Task: estimate the a mean-field microkinetic model on RPBE//rev-vdW-DF2 (worse than guessing on published processes) result for thermal ALD of ruthenium on Ru(0001) with RuCl4 as the precursor, followed by O2 and then CH3OH (doses: 10 Pa for 2 s then 100 Pa for 10 s then 100 Pa for 10 s, with 5 s purges) (remark: this model missed its lab check; no growth of Ru, with solid RuO2 favoured; that may be false, as this functional puts deposition too far uphill).
Answer: net growth per cycle (GPC) of Ru at 100 °C 0.00 atoms/nm², net growth per cycle (GPC) of Ru at 200 °C 0.00 atoms/nm² and net growth per cycle (GPC) of Ru at 300 °C -0.0095 atoms/nm²

Q: What does a mean-field microkinetic model on RPBE//rev-vdW-DF2 (worse than guessing on published processes) give for the Ru(CO)5/SiH2Cl2 thermal ALD process for RuSi on Ru/Si-terminated RuSi(110) (CsCl structure) (doses: 10 Pa for 2 s then 100 Pa for 10 s, with 5 s purges) (remark: this model missed its lab check; growth from the precursor alone may be false; the model has no sink for the precursor's carbon, so any that stays limits growth; some by-products' volatility is assumed; unlimited, CVD-like growth from an endless supply of gas)?
A: The net growth per cycle (GPC) of Ru at 300 °C is 1300 atoms/nm² and the net growth per cycle (GPC) of Si at 300 °C is 1700 atoms/nm².